First-principles data

Crystal, Symmetry, Case, Functional, Density of electronic states g(E) within roughly 0.4 eV on either side of the Fermi level [states/eV per atom]
La₂Ni₃IrGe₄, "P4mm, #99", "neutral germanium antisite on the nickel site (5-fold site), periodic cell with 30 atoms", HSE12, 0.397
Hf₅TaC₄N₂, "P3̄m1, #164", "zirconium at the hafnium position (site 3 of 3), 1 of 15 replaced", MS1, 0.180
LaYAgZn, "P4mm, #99", "neutral silver self-interstitial, periodic cell with 32 atoms", HSE06, 0.674
Pt2Si3, P63/mmc, "Pb substituting for Pt, 25% Pb", WC, 0.306